First-principles data

* rock-salt BaSe, (001) slab, 9.9 Å thick layer: TPSS EA 2.24 eV [experimental value: BaSe (cubic, Fm-3m): electron affinity = 0.95 eV (298 K)]
* Sn₂GeS₂Se₄ (Cm), nanosheet, 2-layer: r2SCAN+D3(BJ) (remark: doubtful) EA 5.41 eV
* Cd₂ZnS₃ (P3m1), (112̄0) slab, 4.1 Å thick layer: DFT-PBE mean nearest-neighbour distance 2.374 Å, film thickness measured between the outermost atomic centers 2.542 Å, minimum nearest-neighbour distance 2.267 Å
* Mn2Sb (P4/nmm), (100) surface, 7.7 Å film: SevenNet-l3i5 (machine-learned potential) (remark: not the ground state) surface energy σ 1.16 J/m²
* Al₂NP (R3m): DFT-PBE a 3.480 Å, cell parameter along the c axis 17.48 Å
* PbCd₅SeS₄Te (Cm): DFT-PBE calculated bandgap energy 0.80 eV
* CoNiSi₄ (P4/mmm): DFT (LDA) mean density of states in a window of roughly ±0.4 eV centred on E_F 0.193 states/eV per atom
* InGaAl₂N₄ (I4̄), (100) slab, 11.5 Å thick layer: DFT (LDA) ionization energy 4.94 eV
* ScInGa4Al6N12 (P1): DFT (LDA) (remark: doubtful: it includes the strain energy of another functional's geometry) ΔH_f -1.31 eV per atom
* Fe₂CoNi₅ (Pmmm): DFT-PBE a 3.522 Å, b 3.583 Å, cell parameter along the c axis 7.049 Å
* BaSrGa₃Al (P3m1), strontium-site lanthanum (LaSr), 1/4 substitution: PET-OMat-S (machine-learned potential) energy of substitution -0.42 eV
* PdP2 (C2/c), (001) surface, 9.9 Å film: DFT-PBEsol surface energy σ 1.65 J/m²
* Cd₃S₂Se (P3̄m1): DFT-PBEsol (remark: doubtful: the average over energy may be far from the value at the Fermi level itself, and can even change the other way) mean density of states in a window of roughly ±0.4 eV centred on E_F 0.204 states/eV per atom
* MgZnSe2 (R3m): DFT (LDA) a 4.041 Å, cell parameter along the c axis 19.94 Å
* Pb₂STe (R3̄m), sulfur-site phosphorus (PS), 1/7 substitution: DFT-PBEsol energy of substitution 1.49 eV
* PtNiAlAs (Pmn2₁), (100) slab, 5.6 Å thick layer: DFT-PBE mean nearest-neighbour distance 2.404 Å, film thickness measured between the outermost atomic centers 4.033 Å, minimum nearest-neighbour distance 2.350 Å